Calculated properties

With DFT-LDA, we obtain for a parallel-aligned MoS₂ bilayer undergoing in-plane interlayer translation from AbA BcB to AbA CaC registry (stacking notation starts at the bottom, capitals mark anions) (remark: not checked against measurements; the LDA lacks long-range dispersion) an interlayer BE of 12.79 meV Å⁻².
With optB86b-vdW, we obtain for an antiparallel bilayer of WS2 sliding from AbA BaB to AbA CbC stacking (stacking notation starts at the bottom, capitals mark anions) (remark: not checked against measurements; sensitive to the choice of valence shells) an E_b per unit area between layers stacked AbA BaB of 25.09 meV Å⁻², an activation energy for sliding away from AbA BaB stacking of 22.38 meV per unit cell, an area-normalised barrier to interlayer sliding from AbA BaB stacking of 2.574 meV Å⁻², a sliding barrier ΔE from the AbA CbC state of 4.66 meV per unit cell and a peak interlayer shear stress on sliding from AbA BaB stacking of 574 MPa.